First-principles data

1. Sc-Zr-Au compound Sc3ZrAu4 [No. 166]: r2SCAN states at the Fermi level per eV per atom of its element (Sc 3d) 1.05, states at the Fermi level per eV per atom of its element (Zr 4d) 1.88, states at the Fermi level per eV per atom of its element (Au 5d) 0.12
2. La-Rh-Zn compound La4RhZn3 [No. 123]: r2SCAN reflectance (450 nm) 57 %, reflectance (550 nm) 57 %, reflectance (633 nm) 55 %, reflectance (650 nm) 56 %
3. La5Ge4 [Pnma]: r2SCAN formation energy -0.95 eV per atom
4. Au2InBi2 [P63/mmc]: r²SCAN+rVV10 quadrupole coupling size (Bi) 109 MHz, highest NQR line (Bi) 18.2 MHz
5. Cs2Al2O7H6 [No. 41]: r2SCAN distance to the next valence band 0.00 eV
6. Rb2PdI6O18 [No. 148]: r2SCAN electrons per atom (filled shells, O 2p) 4.9, band centre from the valence band top (filled shells, O 2p) -2.22 eV
7. rubidium silver fluoride Rb2AgF3 [No. 15]: r2SCAN electron mass (at 9° from the normal to the bc plane) 0.62 m_e, electron mass (along b) 0.83 m_e, electron mass (at 9° from c) 0.91 m_e
8. V2Rh3Ir3 [Pmmm]: r2SCAN unscreened plasma energy of free electrons 5.36 eV, least unscreened plasma energy over polarisations 5.06 eV, plasmonic quality −ε1/ε2 at 633 nm 0.03, sunlight absorbed by an opaque piece 29 %, daylight through a 10 nm film 5 %, width of hyperbolic range 0.00 eV
9. GdYF6 [P-6]: r2SCAN electrons per atom (filled shells, Gd 5d) 0.9, band centre from the valence band top (filled shells, Gd 5d) -2.39 eV, electrons per atom (filled shells, Gd 4f) 7.0, band centre from the valence band top (filled shells, Gd 4f) -0.59 eV, electrons per atom (filled shells, Y 4d) 0.9, band centre from the valence band top (filled shells, Y 4d) -2.37 eV
10. Ti-Ta-Cr-Ir compound TiTaCrIr [No. 216]: r2SCAN interband ε2 (0.5 eV) 32, interband ε2 (0.75 eV) 37, interband ε2 (1 eV) 29, interband ε2 (1.25 eV) 37, interband ε2 (1.5 eV) 50, interband ε2 (2 eV) 44
11. magnesium zinc beryllium oxide MgZn2BeO4 [No. 121]: r2SCAN mean electron effective mass 0.33 electron masses
12. Sc-Ni-In compound Sc3Ni2In [No. 123]: r2SCAN electrons per atom (filled shells, In 5p) 2.5, band centre from the Fermi level (filled shells, In 5p) -2.62 eV
13. Nb-Mo-Ga compound Nb14MoGa [No. 123]: r2SCAN resistivity times mean free path along worst axis 7.89 ×10⁻¹⁶ Ω m²
14. La4YBi5 [I4/m]: r²SCAN+rVV10 resistivity times mean free path along worst axis 160 ×10⁻¹⁶ Ω m²
15. lanthanum nickel rhodium antimonide La2NiRh3Sb4 [No. 115]: r2SCAN states at the Fermi level per eV per atom of its element (La 5d) 0.68, states at the Fermi level per eV per atom of its element (La 4f) 0.12, states at the Fermi level per eV per atom of its element (Ni 3d) 0.83, states at the Fermi level per eV per atom of its element (Rh 4d) 0.59, states at the Fermi level per eV per atom of its element (Sb 5s) 0.072, states at the Fermi level per eV per atom of its element (Sb 5p) 0.33
16. KLiN2H4S2O6 [P21]: r²SCAN shifted to the HSE06 gap onset of direct absorption at 1 per μm 8.15 eV, calculated onset above band gap 0.86 eV, onset of direct absorption at 10 per μm 9.29 eV, direct absorption at 589 nm 0.00 per μm, efficiency of an ideal solar cell 0.5 μm thick by direct absorption 0.0 %